formula; symmetry; case; functional; remark; result
ordered ScAl0.5Ga0.5O3; Cm; -1.2% equibiaxial strain in (010); optB88-vdW; doubtful; directionally averaged hole effective mass (harmonic mean) 1.962 m0
LaIr3; R-3m; at 4 GPa; r2SCAN; -; ΔV/V0 -1.883 %